DFT results

Be2F2O4S [C2, no. 5] by DFT-r2SCAN -> enthalpy of formation -2.48 eV atom⁻¹
LaSiI [P-3m1] by r2SCAN+rVV10 -> enthalpy of formation -1.28 eV atom⁻¹
CsFe3O4 [P-42c, no. 112] by r2SCAN+U -> enthalpy of formation -1.48 eV atom⁻¹
AgTe2Tm [Pmc2_1, no. 26] by r2SCAN+rVV10 -> enthalpy of formation -0.87 eV atom⁻¹
SrFe2AsP [I4mm] by DFT-r2SCAN -> enthalpy of formation -0.71 eV atom⁻¹
As2O8Pb3 [Cm, no. 8] by DFT-PBE -> enthalpy of formation -1.28 eV atom⁻¹; vs lab value: As2O8Pb3 (phase not stated): formation enthalpy = -1780.2 kJ/mol (single crystal, 298.15 K)
F6FeNi [C2/c, no. 15] by r2SCAN+U -> enthalpy of formation -2.20 eV atom⁻¹
H2LiO4Os [Fdd2, no. 43] by DFT-r2SCAN -> enthalpy of formation -1.34 eV atom⁻¹
B10Ta2V3 [P6/mmm, no. 191] by DFT-PBE -> enthalpy of formation -0.71 eV atom⁻¹
CdCsErTe3 [Cmcm, no. 63] by DFT-r2SCAN -> enthalpy of formation -1.29 eV atom⁻¹
BC2N [P3m1] by DFT-r2SCAN -> enthalpy of formation -0.39 eV atom⁻¹
AsSbTe3 [P1, no. 1] by HSE06+D3 -> enthalpy of formation 0.02 eV atom⁻¹